First-principles data

| Crystal | Space group | Case | Method | Lowest optical phonon at the zone centre (negative if imaginary) [cm⁻¹] |
|---|---|---|---|---|
| AlB2-type CaSi2 | - | under an applied pressure of 10 GPa | GGA-PBEsol | 88.67 |
| GaIn4As3P2 | R3m, rhombohedral | under an applied pressure of 1 GPa | PET-OMat-S (machine-learned potential) | 33.15 |